Formula; Symmetry; Case; Functional; Remark; Result
Pb5STe4; R-3m; -; PET-OMat-S (machine-learned potential); -; bulk modulus K 39 GPa
Hf2Pd; Fd-3m; -; WC; -; electronic density of states near the Fermi level (within about 0.4 eV) 1.080 states/eV per atom
Au3In5Sb; Imm2; -; r2SCAN+D3(BJ); doubtful: it includes the strain energy of another functional's geometry; formation energy per atom -0.24 eV/atom
RuCo2Ni; R3m; (11-20) face, 5.1 Å film; HSE06; -; calculated energy gap 0.00 eV
AgPdZnSi2; C2; -; r2SCAN+D3(BJ)-ATM; -; cell volume per atom 16.6 Å^3/atom
RbCdInI4Br2; C2; -; MGGAC; -; CBM effective mass 0.96 m0
Ag3Sn4; C2/m; (001) surface, 11.1 Å film; HSE12s; -; calculated energy gap 0.00 eV
ZrTiAg8; C2/m; -; HSE06; -; cell volume per atom 17.8 Å^3/atom
Au4InSnSb2; I4/mmm; (100) face, 8.5 Å film; PBEsol; -; surface energy 0.45 J m⁻²
Ge2STe; P21/m; (110) face, 16.4 Å film; PBEsol; -; surface energy 0.36 J m⁻²
Ta2W2S7Te; P1; -; LDA; -; electronic density of states near the Fermi level (within about 0.4 eV) 0.466 states/eV per atom
WSeO6; P312; -; r2SCAN; -; "crystal density 7.326 g/cc; average distance from each atom to its closest neighbor 1.806 Å; average bond length from Se to its 6 closest atoms 1.790 Å; average bond length from W to its 6 closest atoms 1.920 Å"
In6Al2PtO8; Fm-3m; -; r2SCAN; -; bulk modulus K 148 GPa
PtTeCl2; P-1; free-standing 2D crystal, 4 layers; rVV10; -; calculated energy gap 1.06 eV
CaPS3; P21/c; -; LDA; -; "calculated max. energy gap near EF 3.069 eV; calculated highest occupied to lowest unoccupied eigenvalue gap 3.069 eV"
TaPd5Zn4; P4/mmm; (110) face, 4.0 Å film; PET-MAD-S 1.6 (machine-learned potential); -; surface energy 1.64 J m⁻²
MgZnSe2; Pmc21; P substituting for Se (site 2 of 2), 1 in 16; r2SCAN; -; "lattice parameter along the a axis 4.046 Å; b lattice parameter 7.171 Å; unit cell dimension c 6.732 Å; mean distance between the dopant and its 4 nearest neighbours 2.458 Å; volumetric strain based on volume per atom -0.426 %"
MgScNi4; F-43m; substitutional Co on the Ni site (Co_Ni), 1 in 16; PBEsol+DMFT; -; "maximum long-time d-shell magnetic moment in the paramagnetic phase 0.610 μ_B; largest instantaneous d-shell moment m_inst 1.511 μ_B"
LaYNiCu; Amm2; (110) face, 8.5 Å film; r2SCAN+rVV10; -; work function φ 2.58 eV
CsO; Cmce; (110) face, 10.6 Å film; PBEsol; -; ionisation energy 2.06 eV
NiCu3; I4/mmm; neutral vacancy on the Ni sublattice (V_Ni), 32-atom cell; HSE06; -; electronic density of states near the Fermi level (within about 0.4 eV) 0.281 states/eV per atom
Pt3Cu2Al10; I4/mmm; neutral H interstitial, 30-atom cell, from the pure elements; HSE06; doubtful: it includes the strain energy of another functional's geometry; defect formation energy 0.56 eV
Ca3MgPd8; Cm; -; rev-vdW-DF2; -; electronic density of states near the Fermi level (within about 0.4 eV) 0.539 states/eV per atom
Ru3Pt; P63/mmc; substitutional Mn on the Ru site (Mn_Ru), 8.33% Mn; PBEsol+DMFT; -; "maximum long-time d-shell magnetic moment in the paramagnetic phase 2.616 μ_B; largest instantaneous d-shell moment m_inst 3.115 μ_B"
TaNb2CrN2; P4/nmm; (100) face, 6.1 Å film; PBEsol; -; work function φ 3.84 eV
tetragonal perovskite SrHfO3; -; substitutional Rb on the Sr site (Rb_Sr), 1 in 8; MACE-MPA-0 (machine-learned potential); -; energy of substitution 3.44 eV
BaAu2InBi; I-4m2; -; PBEsol; -; electronic density of states near the Fermi level (within about 0.4 eV) 0.466 states/eV per atom
Y2GeCl2; -; free-standing 2D crystal; HSE06; -; ionisation energy 4.52 eV
Rb2K2HgP2; R-3m; S substituting for P, 1 in 8; RS-DDH; doubtful; total spin moment ms of the cell 1 μ_B
InGa5Sb6; P1; substitutional Pb on the In site (Pb_In), 1 in 4; HSE06; -; "calculated max. energy gap near EF 0.354 eV; calculated highest occupied to lowest unoccupied eigenvalue gap 0.000 eV"
Pd3Ni3Ag2Sn4; P2/m; neutral vacancy on the Sn sublattice (V_Sn) (site 2 of 2), 24-atom cell; PBEsol; -; electronic density of states near the Fermi level (within about 0.4 eV) 0.518 states/eV per atom
BaSrCoVO6; F-43m; -; PBEsol; -; formation energy per atom -2.39 eV/atom